Computed values

| Crystal | Space group | Method | net magnetic moment (non-collinear calculation) [μB per formula unit] |
|---|---|---|---|
| Cu3FeGaRh3O9 | No. 156 | r2SCAN+U+rVV10, by a search for non-collinear orders | 0.00 |
| Mn3B | Cmcm | r2SCAN, by a search for non-collinear orders | 0.00 |